Simulation summary

| crystal | space group | functional | remark | formation energy [eV/atom] |
|---|---|---|---|---|
| TaFeTe₂ | P3m1 | HSE06+D3(BJ) | doubtful: it includes the strain energy of another functional's geometry | -0.10 |
| Hf₂Rh₂Au | P4/mbm | optB88-vdW | doubtful: it includes the strain energy of another functional's geometry | -0.76 |
| LaAuO | R3̄m | r2SCAN+D3(BJ)-ATM | - | -2.34 |
| YGeS | I4/mmm | r2SCAN | - | -1.54 |
| ordered CuInTe₀.₇₅Se₀.₂₅S | P1 | PBEsol | - | -0.34 |
| Cu₂MoCl₆ | R3 | HSE06+D3(BJ) | doubtful: it includes the strain energy of another functional's geometry | -0.84 |
| Cu₃Al₄ | R3̄m | optPBE-vdW | doubtful: it includes the strain energy of another functional's geometry | -0.10 |
| K₂N₂Cl | C2/m | PBEsol | - | -0.88 |
| ordered HfTe₀.₅Se₃.₅ | Pm | PBEsol | - | -0.75 |
| Sr3Fe2PbO9 | P-3m1 | PBEsol | - | -1.93 |
| BaSrSnO₄ | Cmcm | r2SCAN-L | doubtful: it includes the strain energy of another functional's geometry | -2.55 |
| ordered Cd₀.₄Hg₀.₂Zn₀.₄S | Cm | r2SCAN | - | -0.76 |
| Fr2ScAgCl6 | Fm-3m | PBEsol | - | -1.83 |
| K₂CuAgHf₂S₆ | Amm2 | PET-OMat-S (machine-learned potential) | - | -1.22 |
| RbLiZnO₂ | C2/m | BEEF-vdW | doubtful: it includes the strain energy of another functional's geometry | -1.58 |
| Ba₂Sr₃Au₂O₈ | Fmm2 | r2SCAN | - | -2.21 |